HgPbMn2Te4 (space group C2/m) was studied in r2SCAN, where its heat of formation equals -0.38 eV atom⁻¹.
GdSn3 (space group P4/mmm) (-1.5% [110] uniaxial strain) was studied in LDA, where its magnetic moment equals 0.00 μB per atom.